an O vacancy in amorphous InGaZnO4 (cooled at 3 K/ps), 168-atom sample no. 4 by HISS + transition-state theory with r2SCAN prefactors (remark: a learned potential made the glass; not checked against measurements) => log₁₀ Dq (cm² s⁻¹), q = +2, at 100 °C -29.3, log₁₀ Dq (cm² s⁻¹), q = +2, at 200 °C -23.2, log₁₀ Dq (cm² s⁻¹), q = +2, at 300 °C -19.2, log₁₀ Dq (cm² s⁻¹), q = +2, at 400 °C -16.5